Calculated properties

## Ca3HgTi4O12 (P42mc)
r²SCANh results
remark: without LO-TO splitting
highest optical phonon frequency at Γ: 827 cm^-1

## AcN (Fm-3m, cubic)
HSE06 results
average volume per atom: 20.9 Å^3/atom

## BeGeS2Cl2 (I-42d), temperature: 300
r²SCAN results
r2SCAN-BTE phonon thermal conductivity at 300 K, maximised over all directions: 1.29 W/m·K
mean κ_lat at 300 K with no phonon–isotope scattering (r2SCAN phonon BTE): 1.16 W/m·K
Γ_4ph/Γ_total of heat-carrying phonons at 300 K (r2SCAN, BTE): 11.0 %
Λ at κ_cum/κ_L = 0.5 (r2SCAN phonon BTE, 300 K): 29.7 nm
κ_lat along the a axis at 300 K from the phonon Boltzmann equation in r2SCAN: 1.07 W/m·K
r2SCAN lattice thermal conductivity κ_L in the b direction at 300 K from the phonon Boltzmann equation: 1.07 W/m·K

## Ba2MnO3 (C2/c)
r²SCAN+U results
largest atomic magnetic moment: 3.85 μ_B
magnetization: 0.00 T
energy by which FM order is favored over the best competing order: -91 meV per magnetic atom

## InAuTa6 (F4_132, cubic)
r²SCAN results
shear modulus of elasticity: 66.2 GPa
elastic modulus: 179 GPa

## Y2Sn3Te6 (C2/m)
derived from perturbation theory for the dielectric response (r²SCAN) results
highest principal index of refraction: 4.88
average Born effective charge of Sn: 6.66 e

## (110)-oriented Zr2CN surface (P4/mmm, tetragonal)
r²SCAN results
specific surface energy: 1.56 J/m^2

## Au5CdSi (P4/mmm), start: r²SCAN
G0W0 from r²SCAN results
hot-electron lifetime at 2 eV (G0W0): 13.6 fs
electron λ_inel (2 eV, G₀W₀): 15.7 nm
quasihole lifetime at 2 eV from one-shot GW: 15.3 fs
G0W0 hole inelastic mean free path at 2 eV: 13.6 nm
electron λ_inel (5 eV, G₀W₀): 2.9 nm

## Ti2N2BrF (P4/nmm, tetragonal)
r²SCAN+rVV10 results
total magnetic moment per atom: 0.00 μB/atom

## Ta2Tl2SiBAsO12 (P2_12_12_1, orthorhombic)
HSE06 results
theoretical electronic band gap: 5.23 eV

## CuAu2TaSe4 (P-42m), temperature: 600, bands: hse06, carriers: electrons, doping: 19
phonons at Γ and the response to a field (r²SCAN) results
static dielectric constant ε_s (AMSET input): 7.7
effective energy of the polar optical phonons: 15 meV

## (01-12)-oriented Nb4CN3 surface (P3m1, trigonal)
PBEsol results
specific surface energy: 2.05 J/m^2

## Ir6MnLi (Fm-3m, cubic)
r²SCAN results
average volume per atom: 13.7 Å^3/atom

## Rb4CaO3 (Cc)
DD-r²SCANH with spin-orbit coupling results
theoretical electronic band gap: 4.70 eV

## BaSn2Sb2 (R-3m)
HSE06 with spin-orbit coupling results
HSE06+SOC band gap: 0.00 eV
E_inv (HSE06, negative for inverted bands): 0.00 eV
topological energy gap from the HSE06 hybrid functional: 0.00 eV

## CuHgSeI (Pmma)
r²SCAN with independent particles and HSE06's gap results
variation of the optical absorption onset with polarisation: 0.32 eV
high-frequency dielectric constant ε_∞ in the independent-particle approximation: 7.16
maximum theoretical power conversion efficiency (PCE) of a solar absorber layer 30 nm thick: 7.8 %
optical absorption coefficient α at 589 nm: 2.23 per μm

## (111)-oriented Be2NiV surface (Fm-3m, cubic)
PBEsol results
specific surface energy: 2.89 J/m^2

## Al3LiB8 (P6/mmm, hexagonal), spin-orbit: if heavy
r²SCAN results
electron-phonon-coupling-weighted log-average phonon energy: 57.1 meV
clean-limit London penetration depth (r2SCAN, with any spin-orbit correction): 31 nm
clean-limit coherence length (r2SCAN, with any SOC correction): 6967 nm
λ_ep⟨(ħω)²⟩ in r²SCAN, including any correction for spin–orbit coupling: 1779 meV²

## Co5FeW3Ti3CaNa2As9 (P31m, trigonal), temperature: 300
Boltzmann equation in PBEsol results
PBEsol-BTE ⟨κ_lat⟩ at 300 K: 6.57 W/m·K
phonon thermal conductivity κ_ph in the direction where it is lowest, from the Boltzmann equation with the PBEsol functional at 300 K: 2.01 W/m·K
ratio of highest to lowest directional lattice thermal conductivity at 300 K from the Boltzmann transport equation with PBEsol: 4.39
average fractional linewidth Γ/ω at T = 300 K from the phonon BTE with PBEsol force constants: 0.80 %
interband tunnelling share of κ_lat at 300 K (Boltzmann equation, PBEsol functional): 7.76 %

## antifluorite PbMg2
r²SCAN results
total magnetic moment per atom: 0.00 μB/atom

## FeMnBi2O6 (P1, triclinic), wavelength: 193
HSE06 with independent particles, at long wavelengths results
static refractive index (HSE06, independent-particle approximation): 2.35
static-limit birefringence Δn(0) at the HSE06 independent-particle level: 0.111

## Cu2Pb4Se3S2 (C2/m, monoclinic), no spin
r²SCAN results
formation energy: -0.51 eV/atom

## InZnPS (R3m, rhombohedral), temperature: 300, grain: 20
Boltzmann equation in r²SCAN+rVV10 results
orientation-averaged phonon thermal conductivity at 300 K from r²SCAN Boltzmann transport calculations: 15.42 W/m·K
lattice contribution to the thermal conductivity along the least conducting axis at 300 K, calculated by solving the BTE with the r²SCAN functional: 14.67 W/m·K
ratio of κ_L in the most conductive direction to that in the least conductive at 300 K (Boltzmann transport, r²SCAN): 1.15
average frequency-normalised phonon linewidth at 300 K (Boltzmann transport, r2SCAN): 1.93 %
relative coherence contribution to the lattice thermal conductivity at 300 K (BTE, r2SCAN): 0.51 %
orientationally averaged lattice contribution to the thermal conductivity for a crystallite size of 20 nm at 300 K (vdW-corrected r2SCAN): 2.84 W/m·K

## Hg2TeF5 (C2, monoclinic), wavelength: 633, thickness: 10
r²SCAN results
minimum plasma energy over polarizations: 0.02 eV
second-largest principal plasma energy ħω_p as a fraction of the largest: 0.99
spectral width of the transparent region above the lowest plasmon frequency: 1.53 eV
reflectivity R(λ = 633 nm): 38 %
−Re(ε)/Im(ε) at a wavelength of 633 nm: 0.00
lightness L*: 40

## Sr4La5C18 (C2/m)
r²SCAN results
minimum plasma energy over polarizations: 2.87 eV
second-largest principal plasma energy ħω_p as a fraction of the largest: 0.91
α_sol (flat surface): 46 %
visible light transmission (VLT) at 10 nm film thickness: 94 %
−Re(ε)/Im(ε) at a wavelength of 633 nm: 1.83
reflectivity R(λ = 633 nm): 44 %

## SiBO3F (R3, rhombohedral)
HSE06 results
theoretical electronic band gap: 8.06 eV

## nickeline (NiAs) (P63/mmc)
r²SCAN results
transport spin polarization (negative if minority spins dominate): 0.00 %
smallest principal plasma frequency: 6.54 eV
plasma frequency maximized over polarization directions: 6.99 eV
ρλ product: 8.5 10⁻¹⁶ Ω m²
ρ_0λ along the optimal transport axis: 7.8 10⁻¹⁶ Ω m²
ρ_0λ along the worst transport axis: 8.9 10⁻¹⁶ Ω m²

## VSbO5 (C2/c, monoclinic)
r²SCAN+rVV10 results
total magnetic moment per atom: 0.00 μB/atom

## Cd2Hg2GeS6 (Cc, monoclinic)
r²SCAN+rVV10 results
shear modulus of elasticity: 19 GPa
elastic modulus: 50 GPa

## CoAsS (Pmn2_1, orthorhombic)
r²SCAN+rVV10 results
bulk elastic modulus: 147 GPa

## TiZr6N6H2 (R-3m, rhombohedral)
a calculation of the electrons' pair interaction (RPA screening on LDA's bands, with Morel-Anderson retardation) results
Morel–Anderson pseudopotential for 25 meV phonons: 0.09

## RbAgCuTaTe4 (Ama2)
r²SCAN results
theoretical electronic band gap: 1.37 eV